Simulation summary

compound	case	functional	remark	result
a rearranged form of fluorinated α-Al2O3(1-102), with terminal F and bridging F, after adsorbing 3.3 HF per nm²	1.22 nm² cell	r2SCAN+rVV10	a rebuilt layer, which a real surface needn't reach	mean Bader charge per added hydrogen atom bonded to 1 O 0.65 e; average H–O bond length of added H bonded to 1 O 0.980 Å
Mo(211) slab, initially bare, with S surface coverage of 4.1 atoms per square nanometre	simulation cell with a 0.97 nm² cross-section parallel to the surface	r2SCAN+rVV10	r2SCAN+rVV10's magnetism here may be an artefact	mean Bader charge per added sulfur atom bonded to 4 Mo -0.98 e; average S–Mo bond length of added S bonded to 4 Mo 2.503 Å
tetragonal SrTiO3(001), SrO-ended, hydroxylated and restructured, bearing OH bridged between two Sr as well as lattice OH, with 1.7 HCl nm⁻² adsorbed	simulation cell with a 1.21 nm² cross-section parallel to the surface	r2SCAN+rVV10	a rebuilt layer, which a real surface needn't reach	mean Bader charge per added hydrogen atom bonded to 1 O 0.64 e; average H–O bond length of added H bonded to 1 O 0.997 Å
initially clean cubic TaN(100) after adsorption of 10.4 H atoms per nm²	simulation cell with a 0.77 nm² cross-section parallel to the surface	r2SCAN+rVV10	a rebuilt layer, which a real surface needn't reach; the slab may be too thin; the starting surface has a lower form	mean Bader charge per added hydrogen atom bonded to 2 Ta -0.54 e; average H–Ta bond length of added H bonded to 2 Ta 1.924 Å
hydroxylated monoclinic ZrO2(001), with 7.5 bridging OH per nm², after adsorbing 0.9 HCl per nm²	1.07 nm² cell	r2SCAN+rVV10	-	mean Bader charge per added hydrogen atom bonded to 1 O 0.60 e; average H–O bond length of added H bonded to 1 O 0.967 Å
pristine GaAs(110) after adsorption of 4.4 HCl/nm²	simulation cell with a 1.35 nm² cross-section parallel to the surface	r2SCAN+rVV10	-	mean Bader charge per added hydrogen atom bonded to 1 As -0.14 e; average H–As bond length of added H bonded to 1 As 1.502 Å
rearranged form of bare C54-TiSi2(001), after adsorbing 11.5 F per nm²	simulation cell with a 1.57 nm² cross-section parallel to the surface	r2SCAN+rVV10	a rebuilt layer, which a real surface needn't reach	mean Bader charge per added fluorine atom bonded to 1 Si -0.85 e; average F–Si bond length of added F bonded to 1 Si 1.578 Å